Simulation summary

In experiments on ZnSc2S4 (Fd-3m), the band gap is 2.1 eV (spinel). According to B3LYP, ZnSc₂S₄ in Fd-3m, No. 227 has a calculated E_gap of 2.01 eV.